Calculated properties

crystal  symmetry  case  method  remark  result
HfZrO4  Pc  Ta on Hf's site, net spin 0 μB at charge +1 and 1 μB at charge 0  HISS  the host also self-traps holes; such values missed their lab check  emission width at 0 K (hole capture at charge 0) 0.58 eV
alpha-Al2O3  R-3c, rhombohedral  C-on-O substitution (C_O), overall spin moment 0 μB when the defect charge is +6, 1 μB when it is +5, metastable arrangement when it is +5  r2SCAN meta-GGA  it has rearranged away from the named sites; one charge is never the lowest (negative U); the same atoms are lower as another defect; an unsure charge correction; such values missed their lab check  emission width at 0 K (electron capture at charge +6) 0.72 eV
monoclinic HfO2  P2_1/c, monoclinic  Si-on-Hf substitution paired with an O vacancy (Si_Hf–V_O), 3-coordinate O site, mean O–Hf bond length 2.08 Å, spin-only moments 1 μB (charge +1) and 0 μB (charge 0), charge +1 in a higher-lying local minimum  DD-r2SCAN  one charge is never the lowest (negative U); such values missed their lab check  emission width at 0 K (electron capture at charge +1) 0.55 eV
Si  -  Si self-interstitial (Si_i), total magnetization (μB): 0 for q = 0, 1 for q = -1  HISS  such values missed their lab check  emission width at 0 K (hole capture at charge -1) 0.09 eV